Calculated properties

- Zr4TiC5 [R-3m]: r²SCAN density of electronic states g(E) within roughly 0.4 eV on either side of the Fermi level 0.143 states/eV per atom